DFT results

Compound & Symmetry & Functional & Result \\
\hline
La$_4$YS$_4$ & I4/m & r2SCAN+rVV10 & E$_f$ -2.1 eV/atom \\
La3Cr4AmO12 & Pm & r2SCAN+U & electron effective mass m$_e$* along the a direction 7.8 m0; electron m* (∥ c) 13 m0 \\
Hf$_2$Se$_3$ & Cc & r2SCAN & stiffness matrix element C$_{44}$ 55.4 GPa; stiffness matrix element C$_{55}$ 56.3 GPa; stiffness matrix element C$_{66}$ 45.7 GPa; stiffness matrix element C$_{15}$ -1.2 GPa; stiffness matrix element C$_{25}$ -1.0 GPa; stiffness matrix element C$_{35}$ -2.2 GPa \\
Sr$_3$ScIn$_{12}$ & P4/mmm & r2SCAN & PDOS(E$_F$) of strontium 4d orbitals per eV per atom of Sr 0.40; PDOS(E$_F$) of scandium 3d orbitals per eV per atom of Sc 0.79; PDOS(E$_F$) of indium 5s orbitals per eV per atom of In 0.088; PDOS(E$_F$) of indium 5p orbitals per eV per atom of In 0.30 \\
CoPd$_3$ & P6$_3$/mmc & r2SCAN & E$_f$ 0.0 eV/atom \\
C$_{10}$H$_{16}$N$_6$O$_4$S & P$\bar{1}$ & r2SCAN+rVV10 & ΔE$_{hull}$ 116 meV atom⁻¹; cohesive energy of the solid 4.64 eV/atom; volumetric mass density 1.61 g/cm^3 \\
SrAg$_3$Si & P4/nmm & r2SCAN & unscreened free-electron (Drude) plasma energy 4.75 eV; minimum unscreened plasma energy over polarizations 4.16 eV; energy of the lowest-lying plasmon 8.15 eV; plasmonic FOM (−Re ε/Im ε) at 633 nm 0.16; total solar absorptance of an opaque surface 40 %; daylight transmittance of a 10 nm film 25 % \\
TaNi$_2$Sb$_2$ & Pnma & r2SCAN+rVV10 & E$_f$ -0.2 eV/atom \\